## amorphous Ga-Zn oxide (Ga:Zn = 2:1), Zn atom (bonded to 4 O; 3.82 Å from the defect) at interstitial H (charge -1; as a hydroxyl; nearest metals Ga at 2.3 Å, Zn at 2.4 Å, Ga at 2.5 Å, Ga at 2.5 Å and Zn at 2.7 Å)
r²SCAN results
remark: such values missed their lab check; a learned potential made the glass; metals trap two of the electrons; includes a lasting rearrangement of the glass
⁶⁷Zn quadrupolar coupling constant C_Q: -4.3 MHz
quadrupolar asymmetry parameter ηQ: 0.77

## 4H-SiC, B atom occupying a C lattice site neighboring a Be atom occupying a Si lattice site (B(C)–Be(Si)), lowest formation energy configuration for each q
HSE results
remark: not checked against measurements
relaxation volume of the defect with charge -2, electron chemical potential at the VBM: 4.1 Å³
defect relaxation volume in charge state -2 at EF = E_CBM: 3.4 Å³
formation energy shift per percent of tensile biaxial (001) strain, q = -2, at EF = EV: -25 meV/%
strain derivative of the defect formation energy for uniaxial stress along [100] (tensile strain positive), charge state -2, EF at the VBM, minimum over defect orientations: -39 meV/%
maximum strain derivative of the defect formation energy over orientations, uniaxial tension along [100], charge state -2, Fermi level at the VBM: 4 meV/%

## CdTe (space group F-43m) doped with 2.3×10²⁰ cm⁻³ Al occupying 1.56% of the Cd sublattice, non-SOC calculation, ordered array of charge-neutral dopants, undoped r2SCAN+rVV10 cell parameters
r²SCAN results
remark: not checked against measurements
εF − εc for rigid undoped-host bands at matched electron concentration: 0.777 eV
N(EF) of the undoped host with rigid bands filled to the same electron concentration: 7.1e+20 per eV per cm³

## S diffusion along the Σ5 (310)[001] symmetric tilt grain boundary in fcc Au
RPBE results
remark: the same calculation in r2SCAN missed its lab check
relative energy of substitutional S, referenced to the most stable S state there: 0.00 eV
substitutional sulfur–gold vacancy pair energy relative to the most stable sulfur state there: 0.01 eV
relative energy of the S interstitial or interstitialcy, referenced to the most stable S state there: 0.35 eV

## Ir (Fm-3m), Ar migration by the interstitial mechanism, at the highest saddle for diffusion in three dimensions, Ar next to 4 Ir, host Ir displaced off the lattice sites
r²SCAN results
remark: rough, from a coarse k-mesh
defect relaxation volume: 29.1 Å³

## perovskite BaTiO3 with 2 K for Ba and 2 Nb for Ti in 8 formula units, one quasi-random cell, stress-free
HSE06 on r²SCAN+rVV10 geometries results
remark: not checked against measurements
total energy minus the combined energy of 0.75 BaTiO₃ and 0.25 KNbO₃, each in the perovskite structure: 35.6 meV per formula unit

## HfZrO₄ (P1̄), Mn interstitial (Mnᵢ), ordered phase of the alloy
HSE results
remark: a lower state may be missing; less sure for a partly filled d or f shell; the host's gap may be too narrow; this method missed its lab check
(3+/2+) charge transition level above the VBM: 2.24 eV
(3+/2+) charge transition level below the CBM: 3.21 eV
(2+/+) charge transition level above the VBM: 4.00 eV
(2+/+) charge transition level below the CBM: 1.45 eV

## Si2N2O (Cmc21), Ni on Si's site, net spin 4 μB at charge 0 and 3 μB at charge -1
r²SCAN results
remark: the spin is unsure; such values missed their lab check
luminescence band width at 0 K for capture of an electron by the defect with charge 0: 0.55 eV